Calculated properties

Task: estimate the r2SCAN result for CaB$_2$C$_6$ (space group Amm2).
Answer: shear modulus G 85 GPa and E 212 GPa